rhombohedral GeBi2STe3 (R3m) by rVV10 => softest optical mode frequency at q = 0 (negative if unstable) 30.69 cm^-1